First-principles data

When Ti3Rb3P7S25 in P63, hexagonal is calculated with r2SCAN+rVV10 shifted to the HSE06 gap, the theoretical E_onset − Eg is 0.05 eV, the lowest photon energy with direct absorption coefficient α_dir ≥ 10 μm⁻¹ is 2.81 eV, the α_direct at λ = 589 nm is 0.00 per μm and the ideal solar conversion efficiency of a 0.5 micron thick PV cell without phonon-assisted absorption is 14.7 %.